Simulation summary

Formula	Space group	Case	Functional	Result
Rh₇Sn	Fm3̄m, no. 225	-	r2SCAN meta-GGA	average volume per atom 14 Å3/atom
hexagonal CoNiP	P6̄2m, no. 189	-	r2SCAN meta-GGA	average volume per atom 11 Å3/atom
TaNbO₅	P2₁/m, no. 11	-	r2SCAN meta-GGA	formation enthalpy -3.0 eV/atom
ordered K₀.₇₅Li₀.₂₅Si	P2₁3, no. 198	-	HSE06 hybrid DFT	magnetic moment per atom 0.0 μB/atom
K₂Na₄BaSr₂O₆	P3̄m1, no. 164	-	r2SCAN+rVV10	average volume per atom 17 Å3/atom
Zr₂₆N₂₇	Fm3̄m, no. 225	-	DFT-LDA	formation enthalpy -2.1 eV/atom
ZnAl6As4Se4	Pm	-	G0W0 with spin-orbit coupling	computed bandgap energy 2.9 eV
NaLa(O₂)₂	Pc, no. 7	-	HSE06 hybrid DFT	computed Eg^dir 5.30 eV
YGeBO5	C2/c	-	r2SCAN meta-GGA	magnetic moment per atom 0.0 μB/atom
Hg2Zn2Se3S	C2	-	DD-r2SCANH with spin-orbit coupling	offset of the lowest direct gap above the band gap computed with DD-r²SCANH 0.00 eV
NaLiCuP	Pmn2₁, no. 31	-	DD-r2SCANH with spin-orbit coupling	computed bandgap energy 1.6 eV
CaInN	Pmma, no. 51	-	r2SCAN meta-GGA	computed bandgap energy 0.0 eV
Hf₃N₄(001)	C2/m, no. 12	-	r2SCAN meta-GGA	surface energy 1.5 J/m²
Y₃SnN(213̄0)	P6₃/mmc, no. 194	-	r2SCAN meta-GGA	surface energy 1.0 J/m²
AlSi2C2N	P3m1	(11-20) surface	r2SCAN meta-GGA	ionisation energy 5.1 eV
Sr10(O2)(PO4)6	P-3	-	r2SCAN meta-GGA	formation enthalpy -3.1 eV/atom